DFT results

Formula & Space group & Method & Result \\
\hline
HfZrTiNi$_{3}$PdAs$_{4}$ & Pm & r²SCAN & electron occupation of the 4p subshell per arsenic atom 3.8; arsenic 4p band centre (filled states only, Fermi level at zero) -4.46 eV \\
C$_{7}$H$_{3}$NO$_{5}$W & P2$_{1}$/c & r²SCAN+rVV10 & electron occupation of the 2p subshell per nitrogen atom 3.6; occupied N 2p band center relative to the valence band maximum -4.86 eV; electron occupation of the 1s subshell per hydrogen atom 0.6; occupied H 1s band center relative to the valence band maximum -6.27 eV \\
BiMo$_{2}$O$_{7}$(O$_{3}$) & P2$_{1}$/m & r²SCAN+rVV10 & electron occupation of the 6s subshell per bismuth atom 1.8; occupied Bi 6s band center relative to the valence band maximum -8.51 eV; electron occupation of the 6p subshell per bismuth atom 1.1; occupied Bi 6p band center relative to the valence band maximum -4.42 eV; electron occupation of the 4d subshell per molybdenum atom 3.4; occupied Mo 4d band center relative to the valence band maximum -4.96 eV \\
BaAgIn4 & Cmcm & r²SCAN & electron occupation of the 5p subshell per barium atom 5.9; barium 5p band centre (filled states only, Fermi level at zero) -13.79 eV; electron occupation of the 4d subshell per silver atom 9.7; silver 4d band centre (filled states only, Fermi level at zero) -5.39 eV; electron occupation of the 5s subshell per indium atom 1.3; indium 5s band centre (filled states only, Fermi level at zero) -5.13 eV \\
Na$_{3}$PaI$_{6}$Br$_{2}$ & C2/m & r²SCAN+rVV10 & electron occupation of the 6d subshell per protactinium atom 2.8; electron occupation of the 5f subshell per protactinium atom 1.7; occupied Pa 5f band center relative to the valence band maximum -1.05 eV; electron occupation of the 5p subshell per iodine atom 5.2; occupied I 5p band center relative to the valence band maximum -1.48 eV; electron occupation of the 4p subshell per bromine atom 5.8 \\
Ag3GaAl2 & P21/m & r²SCAN & electron occupation of the 4d subshell per silver atom 9.8; silver 4d band centre (filled states only, Fermi level at zero) -5.71 eV; electron occupation of the 4s subshell per gallium atom 1.3; gallium 4s band centre (filled states only, Fermi level at zero) -6.41 eV; electron occupation of the 4p subshell per gallium atom 2.4; gallium 4p band centre (filled states only, Fermi level at zero) -4.01 eV \\
LaYGaSn & Amm2 & r²SCAN & electron occupation of the 5d subshell per lanthanum atom 2.2; lanthanum 5d band centre (filled states only, Fermi level at zero) -1.63 eV; electron occupation of the 4f subshell per lanthanum atom 0.1; lanthanum 4f band centre (filled states only, Fermi level at zero) -1.33 eV; electron occupation of the 4d subshell per yttrium atom 1.9; yttrium 4d band centre (filled states only, Fermi level at zero) -1.52 eV \\
CsMn$_{2}$P$_{2}$ (cesium manganese phosphide) & I4/mmm & r²SCAN & electron occupation of the 5p subshell per cesium atom 6.0; cesium 5p band centre (filled states only, Fermi level at zero) -9.22 eV; electron occupation of the 3d subshell per manganese atom 5.6; manganese 3d band centre (filled states only, Fermi level at zero) -2.94 eV; electron occupation of the 3p subshell per phosphorus atom 4.3; phosphorus 3p band centre (filled states only, Fermi level at zero) -2.89 eV \\
YNi3AlB & P6/mmm & r²SCAN & electron occupation of the 4d subshell per yttrium atom 2.2; yttrium 4d band centre (filled states only, Fermi level at zero) -2.88 eV; electron occupation of the 3d subshell per nickel atom 8.8; nickel 3d band centre (filled states only, Fermi level at zero) -2.55 eV; electron occupation of the 3p subshell per aluminum atom 2.4; aluminum 3p band centre (filled states only, Fermi level at zero) -3.54 eV \\
ZnNb4Te8 & F-43m & r²SCAN+rVV10 & electron occupation of the 5p subshell per tellurium atom 4.3; occupied Te 5p band center relative to the valence band maximum -2.79 eV \\
Cs$_{6}$AuH$_{3}$Br$_{2}$ & C2/m & r²SCAN+rVV10 & electron occupation of the 5p subshell per cesium atom 6.0; occupied Cs 5p band center relative to the valence band maximum -8.07 eV; electron occupation of the 5d subshell per gold atom 10; occupied Au 5d band center relative to the valence band maximum -1.81 eV; electron occupation of the 1s subshell per hydrogen atom 1.6; occupied H 1s band center relative to the valence band maximum -0.19 eV \\
wittichenite-type Cu$_{3}$SbS$_{3}$ & - & r²SCAN & electron occupation of the 3d subshell per copper atom 9.8; occupied Cu 3d band center relative to the valence band maximum -2.11 eV; electron occupation of the 5s subshell per antimony atom 1.8; occupied Sb 5s band center relative to the valence band maximum -8.91 eV; electron occupation of the 5p subshell per antimony atom 2.5; electron occupation of the 3p subshell per sulfur atom 4.8 \\
intermetallic Ni$_{7}$Sn$_{8}$ & P2/m & r²SCAN & electron occupation of the 3d subshell per nickel atom 8.9; nickel 3d band centre (filled states only, Fermi level at zero) -2.06 eV; electron occupation of the 5s subshell per tin atom 1.5; tin 5s band centre (filled states only, Fermi level at zero) -7.74 eV; electron occupation of the 5p subshell per tin atom 2.7; tin 5p band centre (filled states only, Fermi level at zero) -3.80 eV \\
Gd$_{3}$Pt$_{2}$Si$_{4}$ (gadolinium platinum silicide) & C2/m & r²SCAN & electron occupation of the 3p subshell per silicon atom 3.0; silicon 3p band centre (filled states only, Fermi level at zero) -3.28 eV \\
intermetallic CuInGa & F$\bar{4}$3m & r²SCAN & electron occupation of the 3d subshell per copper atom 9.7; copper 3d band centre (filled states only, Fermi level at zero) -3.73 eV; electron occupation of the 5s subshell per indium atom 1.1; indium 5s band centre (filled states only, Fermi level at zero) -5.79 eV; electron occupation of the 5p subshell per indium atom 2.0; indium 5p band centre (filled states only, Fermi level at zero) -3.77 eV \\
Cs3RbCo2Cl8 & P-3m1 & r²SCAN+U+rVV10 & electron occupation of the 3p subshell per chlorine atom 5.7; occupied Cl 3p band center relative to the valence band maximum -1.60 eV \\
knebelite (MnFeSiO$_{4}$) & - & r²SCAN+U & electron occupation of the 3d subshell per manganese atom 5.2; occupied Mn 3d band center relative to the valence band maximum -2.94 eV; electron occupation of the 3d subshell per iron atom 6.2; occupied Fe 3d band center relative to the valence band maximum -3.33 eV; electron occupation of the 3p subshell per silicon atom 0.9; occupied Si 3p band center relative to the valence band maximum -6.12 eV \\
Pd$_{4}$CuInP (palladium copper indium phosphide) & P4/mmm & r²SCAN & electron occupation of the 5p subshell per indium atom 2.2; indium 5p band centre (filled states only, Fermi level at zero) -4.03 eV; electron occupation of the 3p subshell per phosphorus atom 3.5; phosphorus 3p band centre (filled states only, Fermi level at zero) -5.50 eV \\
BiIBr4 & C2/c & r²SCAN+rVV10 & electron occupation of the 6s subshell per bismuth atom 2.0; occupied Bi 6s band center relative to the valence band maximum -9.98 eV; electron occupation of the 6p subshell per bismuth atom 2.0; electron occupation of the 5p subshell per iodine atom 4.9; occupied I 5p band center relative to the valence band maximum -1.67 eV; electron occupation of the 4p subshell per bromine atom 5.3 \\
TiTe3 & P21/m & r²SCAN+rVV10 & electron occupation of the 3d subshell per titanium atom 2.9; titanium 3d band centre (filled states only, Fermi level at zero) -1.97 eV; electron occupation of the 5s subshell per tellurium atom 1.9; tellurium 5s band centre (filled states only, Fermi level at zero) -11.31 eV; electron occupation of the 5p subshell per tellurium atom 4.2; tellurium 5p band centre (filled states only, Fermi level at zero) -2.98 eV \\
La3Ru4P4 & Immm & r²SCAN & electron occupation of the 5d subshell per lanthanum atom 2.1; lanthanum 5d band centre (filled states only, Fermi level at zero) -2.79 eV; electron occupation of the 4f subshell per lanthanum atom 0.2; lanthanum 4f band centre (filled states only, Fermi level at zero) -1.73 eV; electron occupation of the 4d subshell per ruthenium atom 7.5; ruthenium 4d band centre (filled states only, Fermi level at zero) -2.36 eV \\
Ag$_{3}$PS$_{3}$ & P2$_{1}$/c & r²SCAN & electron occupation of the 4d subshell per silver atom 9.8; occupied Ag 4d band center relative to the valence band maximum -3.55 eV; electron occupation of the 3p subshell per phosphorus atom 2.9; electron occupation of the 3p subshell per sulfur atom 4.7; occupied S 3p band center relative to the valence band maximum -3.20 eV \\
Pb5GeSe6 & C2/m & r²SCAN+rVV10 & electron occupation of the 4p subshell per selenium atom 4.5; occupied Se 4p band center relative to the valence band maximum -2.67 eV \\
Co$_{4}$GaS$_{8}$ (cobalt gallium sulfide) & F$\bar{4}$3m & r²SCAN & electron occupation of the 3d subshell per cobalt atom 7.6; cobalt 3d band centre (filled states only, Fermi level at zero) -1.68 eV; electron occupation of the 4s subshell per gallium atom 1.0; gallium 4s band centre (filled states only, Fermi level at zero) -8.29 eV; electron occupation of the 4p subshell per gallium atom 1.7; electron occupation of the 3p subshell per sulfur atom 4.5 \\
Rb$_{3}$Pb$_{2}$CeS$_{6}$ (rubidium lead cerium sulfide) & C2/m & r²SCAN+rVV10 & electron occupation of the 4f subshell per cerium atom 1.0; cerium 4f band centre (filled states only, Fermi level at zero) -0.99 eV; electron occupation of the 3p subshell per sulfur atom 4.8; sulfur 3p band centre (filled states only, Fermi level at zero) -1.69 eV \\
ordered YAlGe$_{0.5}$Si$_{0.5}$ & Amm2 & r²SCAN & electron occupation of the 4p subshell per germanium atom 3.0; germanium 4p band centre (filled states only, Fermi level at zero) -2.96 eV; electron occupation of the 3p subshell per silicon atom 3.0; silicon 3p band centre (filled states only, Fermi level at zero) -2.97 eV \\
Na$_{2}$HPO$_{3}$·5H$_{2}$O & Pmn2$_{1}$ & r²SCAN+rVV10 & electron occupation of the 1s subshell per hydrogen atom 0.4; occupied H 1s band center relative to the valence band maximum -5.77 eV; electron occupation of the 3p subshell per phosphorus atom 1.5; occupied P 3p band center relative to the valence band maximum -4.63 eV; electron occupation of the 2p subshell per oxygen atom 5.1; occupied O 2p band center relative to the valence band maximum -2.65 eV \\
RbCu$_{4}$Cl$_{7}$ (rubidium copper chloride) & Pmn2$_{1}$ & r²SCAN+U+rVV10 & electron occupation of the 4p subshell per rubidium atom 6.0; rubidium 4p band centre (filled states only, Fermi level at zero) -9.90 eV; electron occupation of the 3d subshell per copper atom 9.6; copper 3d band centre (filled states only, Fermi level at zero) -2.70 eV; electron occupation of the 3p subshell per chlorine atom 5.6; chlorine 3p band centre (filled states only, Fermi level at zero) -3.17 eV \\
Sc$_{4}$SnSiN & Cmcm & r²SCAN & electron occupation of the 3p subshell per silicon atom 3.5; silicon 3p band centre (filled states only, Fermi level at zero) -2.36 eV; electron occupation of the 2p subshell per nitrogen atom 4.2; nitrogen 2p band centre (filled states only, Fermi level at zero) -4.64 eV \\
intermetallic Sc$_{2}$Ru$_{3}$Ga$_{2}$ & C2/m & r²SCAN & electron occupation of the 4p subshell per gallium atom 2.2; gallium 4p band centre (filled states only, Fermi level at zero) -3.54 eV \\
intermetallic Sc$_{6}$Ag$_{5}$Zn & Immm & r²SCAN & electron occupation of the 3d subshell per scandium atom 1.9; scandium 3d band centre (filled states only, Fermi level at zero) -1.73 eV; electron occupation of the 4d subshell per silver atom 9.7; silver 4d band centre (filled states only, Fermi level at zero) -5.38 eV; electron occupation of the 3d subshell per zinc atom 9.9; zinc 3d band centre (filled states only, Fermi level at zero) -7.23 eV \\
Ba4Mg3 & I4/mmm & r²SCAN & electron occupation of the 5p subshell per barium atom 6.0; barium 5p band centre (filled states only, Fermi level at zero) -14.57 eV \\